Simulation summary

rhombohedral ZnSnN2 in R3m; DFT-LDA; computed band gap 0.00 eV